Simulation summary

Crystal; Space group; System; Method; Highest power factor over relaxation time (300 K) [×10¹⁰ W/(m K² s)]; Highest power factor over relaxation time (600 K) [×10¹⁰ W/(m K² s)]; Highest power factor over relaxation time (900 K) [×10¹⁰ W/(m K² s)]
Al2BiSb; I-42d; CB electrons; HSE06 + SOC; 20; 63; 110
Sr8P5F; I-4; holes; HSE06 + SOC; 8.1; 18; 24
La5GaSe8; I-4; electrons; r²SCAN + SOC; 5.5; 17; 26
Sr2Ta2O7; Fd-3m; holes; r²SCAN + SOC; 16; 31; 36